| compound | space group | system | method | remark | result |
|---|---|---|---|---|---|
| orthorhombic Li2VO2(PO4) | No. 33 | positive charge carriers (holes) | HSE06+SOC | The holes are so heavy that they may hop rather than move in bands, which the calculation assumes | Seebeck coefficient at 300 K (doping 1e+18 per cm³) 753 μV/K; Seebeck coefficient at 300 K (doping 1e+19 per cm³) 554 μV/K; Seebeck coefficient at 300 K (doping 1e+20 per cm³) 357 μV/K; Seebeck coefficient at 300 K (doping 1e+21 per cm³) 164 μV/K |
| monoclinic Ag2Mo3Te3O16 | No. 5 | positive charge carriers (holes) | r2SCAN+SOC | The holes are so heavy that they may hop rather than move in bands, which the calculation assumes | Seebeck coefficient at 300 K (doping 1e+18 per cm³) 686 μV/K; Seebeck coefficient at 300 K (doping 1e+19 per cm³) 487 μV/K; Seebeck coefficient at 300 K (doping 1e+20 per cm³) 290 μV/K; Seebeck coefficient at 300 K (doping 1e+21 per cm³) 102 μV/K |
| AgZnAlF6 | P-31c | holes | HSE06+SOC | The holes are so heavy that they may hop rather than move in bands, which the calculation assumes | Seebeck coefficient at 300 K (doping 1e+18 per cm³) 806 μV/K; Seebeck coefficient at 300 K (doping 1e+19 per cm³) 607 μV/K; Seebeck coefficient at 300 K (doping 1e+20 per cm³) 408 μV/K; Seebeck coefficient at 300 K (doping 1e+21 per cm³) 209 μV/K |
| hexagonal Ca3Ir(CN)3 | No. 176 | positive charge carriers (holes) | HSE06+SOC | - | Seebeck coefficient at 300 K (doping 1e+18 per cm³) 761 μV/K; Seebeck coefficient at 300 K (doping 1e+19 per cm³) 562 μV/K; Seebeck coefficient at 300 K (doping 1e+20 per cm³) 364 μV/K; Seebeck coefficient at 300 K (doping 1e+21 per cm³) 164 μV/K |
| trigonal SnB2O3F2 | No. 157 | conduction electrons | r2SCAN+SOC | - | Seebeck coefficient at 300 K (doping 1e+18 per cm³) -617 μV/K; Seebeck coefficient at 300 K (doping 1e+19 per cm³) -420 μV/K; Seebeck coefficient at 300 K (doping 1e+20 per cm³) -228 μV/K; Seebeck coefficient at 300 K (doping 1e+21 per cm³) -81 μV/K |
| corundum-type Mg4Ta2O9 | - | positive charge carriers (holes) | HSE06+SOC | - | Seebeck coefficient at 300 K (doping 1e+18 per cm³) 644 μV/K; Seebeck coefficient at 300 K (doping 1e+19 per cm³) 447 μV/K; Seebeck coefficient at 300 K (doping 1e+20 per cm³) 266 μV/K; Seebeck coefficient at 300 K (doping 1e+21 per cm³) 133 μV/K |
| rhombohedral ordered Mg0.5Cd0.5Se0.5S0.5 | No. 160 | conduction electrons | r2SCAN+SOC | - | Seebeck coefficient at 300 K (doping 1e+18 per cm³) -278 μV/K; Seebeck coefficient at 300 K (doping 1e+19 per cm³) -110 μV/K; Seebeck coefficient at 300 K (doping 1e+20 per cm³) -29 μV/K |
| cubic Nd2Pt2O7 | No. 227 | conduction electrons | HSE06 | - | Seebeck coefficient at 300 K (doping 1e+18 per cm³) -542 μV/K; Seebeck coefficient at 300 K (doping 1e+19 per cm³) -346 μV/K; Seebeck coefficient at 300 K (doping 1e+20 per cm³) -161 μV/K; Seebeck coefficient at 300 K (doping 1e+21 per cm³) -43 μV/K |